First-principles data

With RPBE//r2SCAN+rVV10, we obtain for the etch step (*O)3SiF + HF(g) + H2O(g) → (*O)2SiF2 + *OH + H2O(g) (HF breaking the Si-O back bond, with H2O as the proton's relay) on α-quartz SiO2(10-10) with 7.6 vicinal silanols per nm² (1.31 nm² supercell) (remark: not checked against measurements; a better way to the gas may need less; the reference surface relaxed to a lower form) a desorption energy of the gaseous product of 0.06 eV.